1. Sn3Ge3Si2 [Pm], P substitutional on Sn (next to 2 Ge, 1 Si and 1 Sn), 1 in 12: r2SCAN meta-GGA energy of substitution 0.12 eV
2. ZrNi2Si2 [I4/mmm], Ir substitutional on Ni, 1 in 10: DFT-LDA (remark: doubtful: it includes the strain energy of another functional's geometry) energy of substitution 0.04 eV
3. InGa5P5As [Cm], Sn substitutional on P (site 5 of 5), 1 in 15: HSE06 hybrid DFT (remark: doubtful: it includes the strain energy of another functional's geometry) energy of substitution 1.93 eV
4. full-Heusler MnCo2Sn, Fe substitutional on Co, 1 in 16: DFT (PBEsol) energy of substitution 0.44 eV
5. VPt3Te8 [P-3m1], Hf substituting for Pt (site 2 of 2), 1 in 9: r2SCAN+D3(BJ) energy of substitution -0.35 eV
6. CaRh4P3 [P4/mmm], Pt substitutional on Rh, 1 in 16: TM (remark: doubtful: it includes the strain energy of another functional's geometry) energy of substitution 0.68 eV
7. PtNi3Si4 [P21/m], Zn substitutional on Si (next to 6 Ni and 2 Si), 1 in 16: mBEEF (remark: doubtful: it includes the strain energy of another functional's geometry) energy of substitution 0.33 eV
8. B2 CoFe, Ag substitutional on Fe, 1 in 16: PET-OMat-S (machine-learned potential) energy of substitution 1.23 eV